HSE06 run on orthorhombic ordered Mg₀.₂Cd₀.₄Zn₀.₄S (Imm2), (010)-oriented surface, 7.9 Å film finished: electron affinity χ = 3.60 eV
PBEsol run on BaTeS3 (Pnma), (001) surface, 11.0 Å film finished: electron affinity χ = 3.01 eV
PBEsol run on trigonal Cs₂LaAgI₆ (P3̄m1), (101̄0)-oriented surface, 14.5 Å film finished: electron affinity χ = 2.60 eV
HSE12 run on monoclinic Sr₂Bi₂O₂Se₃ (C2/m), (010)-oriented surface, 4.1 Å film finished: electron affinity χ = 2.46 eV
PBEsol run on TiGeO4 (I-4m2), (100) surface, 5.6 Å film finished: electron affinity χ = 4.51 eV
BEEF-vdW run on orthorhombic ordered Cd₀.₅Hg₀.₅S₀.₅Se₀.₅ (Pmn2₁), (100)-oriented surface, 4.2 Å film finished: electron affinity χ = 4.25 eV
PBEsol run on monoclinic ordered Sc₀.₅Ga₀.₅N (C2/m), (010)-oriented surface, 6.2 Å film (remark: doubtful: the cells may differ in a second way, such as a distortion that only some of them made, so their differences needn't come from the stated change) finished: electron affinity χ = 3.42 eV
LDA run on orthorhombic PbCd₄Te₅ (Imm2), (100)-oriented surface, 9.2 Å film finished: electron affinity χ = 3.99 eV